Q: What does DFT (r2SCAN) give for Ga5Mn2Ti4 [P2/m]?
A: The mean Ti Bader volume is 11.8 Å3, the mean Mn Bader volume is 15.7 Å3 and the mean Ga Bader volume is 18.5 Å3.

Q: What does DFT (r2SCAN) give for TiNF [P4/nmm]?
A: The mean Ti Bader volume is 7.8 Å3, the mean N Bader volume is 13.8 Å3 and the mean F Bader volume is 13.4 Å3.

Task: estimate the DFT (r2SCAN) result for Cu2ZnO4 [P-1].
Answer: computed energy band gap 0.39 eV

Q: What does r2SCAN+rVV10 give for Cs2NpRh2S6 [C2/m]?
A: The me* along b is 1.7 m0, the electron m* at 8° relative to [10−1] is 2.3 m0 and the electron m* at 9° relative to [101] is 5.4 m0.

Task: estimate the DFT (r2SCAN) result for ordered Ba0.5Sr1.5CaMoO6 [R3m].
Answer: ⟨q_Bader⟩(Ba) 1.60 e, ⟨q_Bader⟩(Sr) 1.66 e, ⟨q_Bader⟩(Ca) 1.55 e, ⟨q_Bader⟩(Mo) 2.90 e and ⟨q_Bader⟩(O) -1.29 e

Q: What does DFT (r2SCAN) give for LaNi2Pd3 [P6/mmm]?
A: The formation energy is -0.43 eV per atom.

Q: What does r2SCAN+rVV10 give for As2Ge4Te7 [R-3m]?
A: The ⟨q_Bader⟩(Ge) is 0.42 e, the ⟨q_Bader⟩(As) is 0.20 e and the ⟨q_Bader⟩(Te) is -0.30 e.

Q: What does r2SCAN+rVV10 give for AsBr5Ca4 [C2/m]?
A: The electron effective mass m* is 0.54 m0.

Q: What does r2SCAN+rVV10 give for I8Na6Sn [Fm-3m]?
A: The K0 is 17 GPa.

Task: estimate the DFT (r2SCAN) result for ordered Hf0.5Ti0.5Zn [P4/mmm].
Answer: Zn-site field-gradient asymmetry parameter 0.00, abs(CQ) for Zn 0.813 MHz and highest NQR transition frequency for Zn 0.244 MHz

Q: What does hybrid DFT (HSE06) give for In2PaI4Cl2 [C2/m]?
A: The computed energy band gap is 2.92 eV.

Task: estimate the DFT (r2SCAN) result for Cs2ScF5 [P4/mmm].
Answer: energy separation between the two highest valence bands 0.10 eV

Task: estimate the DFT (r2SCAN) result for AgMgSc2 [P4/mmm].
Answer: L* value 77, a* 0.00, CIELAB b* 5 and C* (CIELAB color) 5

Task: estimate the DFT (r2SCAN) result for CaLaY4 [C2/m].
Answer: mean Ca Bader volume 19.5 Å3, mean La Bader volume 42.7 Å3 and mean Y Bader volume 36.2 Å3

Q: What does DFT (r2SCAN) give for Pd3PtZn [C2/c]?
A: The L* value is 84, the a* is 0.00, the CIELAB b* is 4 and the C* (CIELAB color) is 4.

Q: What does DFT (r2SCAN) give for ordered KHg0.5Cd0.5F3 [P21/c]?
A: The me* along b is 0.53 m0, the electron effective mass me* at 4° from the (001) normal is 0.54 m0 and the me* (4° from [100]) is 0.55 m0.

Q: What does hybrid DFT (HSE06) give for Cl8CrPbSn2 [P-1]?
A: The size of the largest magnetic moment inside any chromium atomic sphere is 3.47 μ_B.

Q: What does DFT (r2SCAN) give for CuGa2Sc2 [P4/mbm]?
A: The partial DOS of Sc 3d states at EF per eV and Sc atom is 0.97, the partial DOS of Cu 3d states at EF per eV and Cu atom is 0.13, the partial DOS of Ga 4s states at EF per eV and Ga atom is 0.026 and the partial DOS of Ga 4p states at EF per eV and Ga atom is 0.27.

Q: What does DFT (r2SCAN) give for F6Fr2NaYb [Fm-3m]?
A: The computed minimum direct energy gap is 1.20 eV and the computed band gap with SOC is 0.88 eV.

Q: What does DFT (r2SCAN) give for AgMg8Sc2 [P4/mmm]?
A: The principal EFG component Vzz at the Sc site is -1.11 ×10²¹ V/m², the Sc-site field-gradient asymmetry parameter is 0.00, the abs(CQ) for Sc is 5.92 MHz, the highest NQR transition frequency for Sc is 1.27 MHz, the principal EFG component Vzz at the Ag site is -5.23 ×10²¹ V/m² and the Ag-site field-gradient asymmetry parameter is 0.00.

Task: estimate the DFT (r2SCAN) result for CuPd6Sc [Fm-3m].
Answer: formation energy -0.43 eV per atom

Task: estimate the DFT (r2SCAN) result for AsOSSc3 [P21/m].
Answer: distance between the nearest scandium and oxygen atoms 2.06 angstrom, distance between the nearest scandium and sulfur atoms 2.58 angstrom and distance between the nearest scandium and arsenic atoms 2.66 angstrom

Q: What does DFT (r2SCAN) give for Au5BaIn [I-4m2]?
A: The elastic stiffness constant C11 is 121 GPa, the elastic stiffness constant C12 is 79.3 GPa, the elastic stiffness constant C13 is 63.1 GPa, the elastic stiffness constant C33 is 150 GPa, the elastic stiffness constant C44 is 14.3 GPa and the elastic stiffness constant C66 is 9.7 GPa.

Q: What does DFT (r2SCAN) give for AuNb3Ta6 [P21/m]?
A: The mean Ta Bader volume is 17.7 Å3, the mean Nb Bader volume is 16.8 Å3 and the mean Au Bader volume is 22.2 Å3.

Task: estimate the DFT (r2SCAN) result for Sc2AgGe2 [P4/mbm].
Answer: absorptive part of the interband relative permittivity at 3 eV 11 and absorptive part of the interband relative permittivity at 5 eV 9.4

Q: What does DFT (r2SCAN) give for CaO6PdTe [P-31c]?
A: The distance between the nearest tellurium and oxygen atoms is 1.94 angstrom, the distance between the nearest palladium and oxygen atoms is 2.00 angstrom and the distance between the nearest calcium and oxygen atoms is 2.37 angstrom.

Q: What does DFT (r2SCAN) give for BiFLa2N [I-4m2]?
A: The real part of the dielectric function at 633 nm is 4.3 and the imaginary part of the dielectric function at 633 nm is 1.5.

Q: What does r2SCAN+rVV10 give for PbS3 [P21/m]?
A: The elastic stiffness constant C46 is -1.9 GPa.

Q: What does r2SCAN+rVV10 give for LiUO2(PO4)·4H2O [P4/n]?
A: The elastic stiffness constant C16 is -7.9 GPa.

Task: estimate the DFT (r2SCAN) result for Sn-119 Mossbauer data on AsIrSn [P21/c].
Answer: δIS (Sn, rel. to CaSnO3 or SnO2) 2.09 mm/s, quadrupole splitting (QS) at the Sn site -1.62 mm/s, principal EFG component Vzz at the Sn site 19.4 ×10²¹ V/m² and Sn-site field-gradient asymmetry parameter 0.16

Task: estimate the r2SCAN+rVV10 result for C2H2KN9 [P21/c].
Answer: me* (8° from [100]) 24 m0, electron effective mass me* at 8° from the (001) normal 40 m0 and me* along b 43 m0

Q: What does DFT (r2SCAN) give for Rh3Te2 [P21/m]?
A: The ⟨q_Bader⟩(Rh) is -0.20 e and the ⟨q_Bader⟩(Te) is 0.30 e.